Calculated properties

formula  space group  functional  result
MgInGa6  P4/mmm  r²SCAN  unscreened intraband plasma energy 9.17 eV; minimum principal-axis bare plasma energy ħω_p,min 8.78 eV; lowest plasmon energy ħω_pl 13.16 eV; plasmonic FOM (−Re ε/Im ε) at 633 nm 2.7; total solar absorptance of an opaque surface 9 %; visible transmittance T_vis at a film thickness of 10 nm 10 %
orthorhombic La1 P1 Si1  Cmcm  r²SCAN  bulk modulus B 73 GPa
monoclinic Ge2 La2 Pt1  C2/m  r²SCAN  4s orbital population per Ge atom (occupied states) 1.4; occupied Ge 4s band center relative to the Fermi level -8.67 eV; 4p orbital population per Ge atom (occupied states) 2.9; occupied Ge 4p band center relative to the Fermi level -2.60 eV
tetragonal Fe1 Ge3 Nb4  I4/mcm  r²SCAN  Fermi-level DOS projected onto Nb 4d orbitals (per eV per Nb atom) 0.59; Fermi-level DOS projected onto Fe 3d orbitals (per eV per Fe atom) 0.71; Fermi-level DOS projected onto Ge 4s orbitals (per eV per Ge atom) 0.007; Fermi-level DOS projected onto Ge 4p orbitals (per eV per Ge atom) 0.10
monoclinic Cs2 K1 O7 Rb1 V2  C2/m  r²SCAN  ΔE_hull 8 meV atom⁻¹; cohesive energy of the solid 4.94 eV per atom; crystal density 3.86 g/cc
NbW2B4  Immm  r²SCAN  volume per atom 9.8 Å³ per atom
CaP2O6  P21/c  r2SCAN+SOC  spin splitting of the valence band 0.00 meV; coefficient α of the SOC-induced valence-band spin splitting 0.00 eV Å; conduction-band spin splitting Δc 0.00 meV; spin-splitting coefficient α for conduction electrons 0.00 eV Å
orthorhombic Er1 Ga1 Pd1  Pnma  r²SCAN  4p orbital population per Ga atom (occupied states) 2.3; occupied Ga 4p band center relative to the Fermi level -2.56 eV